Computed values

We ran DFT (r2SCAN) on Cd2O(O2) in No. 14 and found that its net spin moment is 0.00 μ_B/atom.
When Ga2AlP3 in No. 156 is calculated with hybrid DFT (HSE06), the calculated minimum direct energy gap is 2.83 eV.
When PbLaS in No. 59 is calculated with r2SCAN+rVV10, the shear modulus G is 32 GPa and the modulus of elasticity is 83 GPa.
We ran DFT (r2SCAN) on SrCeGd11Cu3O24 (01-1) in No. 1 and found that its surface energy γ is 0.88 J/m².
We ran DFT (r2SCAN) on helium in an interstitial position (He_i) in Hf3CN2 in No. 71 and found that its Eb of one added He atom is -4.26 eV, its ΔV on adding one He atom is 5.7 Å³ and its M_tot(host cell + one He atom) − M_tot(host cell) is 0.00 Bohr magnetons.
When the (100) facet of calcium oxalate (CaC2O4) in No. 53 is calculated with DFT (r2SCAN), the ionisation energy is 7.21 eV.
When CsMo30Sb12P24 in No. 25 is calculated with r2SCAN+rVV10, the shear modulus G is 23 GPa and the modulus of elasticity is 60 GPa.
When Ni4In2RhRuO12 in No. 146 is calculated with DFT (r2SCAN), the shear modulus G is 65 GPa and the modulus of elasticity is 174 GPa.
We ran r2SCAN+rVV10 on CaMg3Cd4Ge8N16 (100) in No. 1 (against: water) (remark: from the mean of two faces 0.7 eV apart) and found that its IE (semilocal DFT) is 5.61 eV and its electron affinity (semilocal DFT) is 3.43 eV.
When CsK2Sc9Te12 in No. 12 is calculated with r2SCAN+rVV10, the bulk elastic modulus is 47 GPa.
When AuScHf2N2 (20-21) in No. 194 is calculated with DFT-LDA, the surface energy γ is 1.97 J/m².
We ran r2SCAN+U on CoAlO3 in R-3 and found that its heat of formation is -2.26 eV atom⁻¹.